Simulation summary

With r²SCAN, we obtain for NbSb6O12 (R-3) a total magnetic moment per atom of 0.00 μB per atom.
With r²SCAN, we obtain for Tl3BiTe (P21/m) a total magnetic moment per atom of 0.00 μB per atom.
With r²SCAN, we obtain for Ta4CN3 (Pm-3m) a total magnetic moment per atom of 0.00 μB per atom.
With r²SCAN, we obtain for Ba2CaBi2 (Pnma) a total magnetic moment per atom of 0.00 μB per atom.
Calculations on KNa2P (Pmmn) with r2SCAN+rVV10 yield a total magnetic moment per atom of 0.00 μB per atom.
Calculations on Zr21S8 (I4/m) with r²SCAN yield a total magnetic moment per atom of 0.00 μB per atom.
Calculations on half-Heusler MgPtSb (F-43m) with r²SCAN yield a total magnetic moment per atom of 0.00 μB per atom.
With r²SCAN, we obtain for Y2MoO6 (P2/c) a total magnetic moment per atom of 0.00 μB per atom.
With r2SCAN+rVV10, we obtain for Sc2BiO (P4/nmm) a total magnetic moment per atom of 0.00 μB per atom.
With r²SCAN, we obtain for Co2Si3 (Pcca) a total magnetic moment per atom of 0.00 μB per atom.
Calculations on SnSiTe3 (C2/m) with r2SCAN+rVV10 yield a total magnetic moment per atom of 0.00 μB per atom.
Calculations on Sc5Ir2Ga5 (Immm) with r²SCAN yield a total magnetic moment per atom of 0.00 μB per atom.
Calculations on LaNb8O14 (Pbam) with r²SCAN yield a total magnetic moment per atom of 0.00 μB per atom.
Calculations on Sc3Pt2In3 (Cmcm) with r²SCAN yield a total magnetic moment per atom of 0.00 μB per atom.
Calculations on Pb2(BO3)Br (P321) with HSE yield a total magnetic moment per atom of 0.00 μB per atom.
With r2SCAN+rVV10, we obtain for CaCdSn2As4 (I-4) a total magnetic moment per atom of 0.00 μB per atom.